When an adsorbed tantalum cluster of 4 atoms on clean monoclinic HfO2(-111) (minimum-energy configuration found, non-reacted with the surface) is calculated with DFT-PBEsol (remark: the same calculation in r2SCAN+rVV10 missed its lab check), the formation energy per atom with respect to bulk metal is 2.55 eV and the per-atom atomization energy of the supported cluster, to free atoms and the bare surface is 6.39 eV.
We ran rev-vdW-DF2 on a 5-atom copper cluster adsorbed on the α-cristobalite SiO2(101) surface bearing 2.4 trimethylsiloxy and 2.4 OH groups per nm² (minimum-energy configuration found, non-reacted with the surface) (remark: the same calculation in r2SCAN+rVV10 missed its lab check; may include a change of the surface itself; an atom lies within the surface) and found that its formation energy per atom with respect to bulk metal is 1.68 eV, its per-atom atomization energy of the supported cluster, to free atoms and the bare surface is 1.92 eV and its ΔE of fission into supported clusters of size 3 and 2 is 1.37 eV.
We ran r2SCAN+rVV10 on Au_6 on unpassivated Si(100) p(2×2) (buckled-dimer reconstruction) (minimum-energy configuration found, non-reacted with the surface) (remark: this method missed its lab check; a larger cell may hold a lower, longer shape; rests on an intact structure that is metastable against reacting with the surface) and found that its formation energy per atom with respect to bulk metal is -0.05 eV, its per-atom atomization energy of the supported cluster, to free atoms and the bare surface is 3.87 eV, its ΔE of fission into supported clusters of size 4 and 2 is 0.69 eV and its ΔE of fission into supported clusters of size 3 and 3 is 0.65 eV.
We ran r2SCAN+rVV10 on 6-atom aluminum cluster on an unsupported MoS2 monolayer with one out of 16 upper-layer S atoms missing (minimum-energy configuration found, non-reacted with the surface) (remark: this method missed its lab check) and found that its formation energy per atom with respect to bulk metal is 0.88 eV and its per-atom atomization energy of the supported cluster, to free atoms and the bare surface is 2.86 eV.
We ran RPBE on Pd_3 on TiN(111):NH, with NH in all sites of the next N layer (minimum-energy configuration found, non-reacted with the surface) (remark: the same calculation in r2SCAN+rVV10 missed its lab check; a lower flat form between the capping groups may have been missed; this method wrongly makes the bulk metal magnetic; an idealized termination) and found that its formation energy per atom with respect to bulk metal is 1.76 eV.